Simulation summary

formula  space group  theory  result
CuZrNS  R-3m  r2SCAN  average phonon frequency of the Cu atoms 116 cm^-1; average phonon frequency of the Zr atoms 202 cm^-1; average phonon frequency of the N atoms 521 cm^-1; average phonon frequency of the S atoms 249 cm^-1
RbAgZrSeS<sub>2</sub>  P2<sub>1</sub>/m, #11  r2SCAN+rVV10  average phonon frequency of the Rb atoms 76 cm^-1; average phonon frequency of the Ag atoms 95 cm^-1; average phonon frequency of the Zr atoms 153 cm^-1; average phonon frequency of the Se atoms 137 cm^-1; average phonon frequency of the S atoms 240 cm^-1
Zn<sub>3</sub>In<sub>2</sub>F<sub>8</sub>  C2/m, #12  r2SCAN+rVV10  average phonon frequency of the Zn atoms 188 cm^-1; average phonon frequency of the In atoms 75 cm^-1; average phonon frequency of the F atoms 266 cm^-1
MnCrAsO<sub>6</sub>  P4<sub>2</sub>nm, #102  r2SCAN+U  average phonon frequency of the Mn atoms 343 cm^-1; average phonon frequency of the Cr atoms 333 cm^-1; average phonon frequency of the As atoms 300 cm^-1; average phonon frequency of the O atoms 514 cm^-1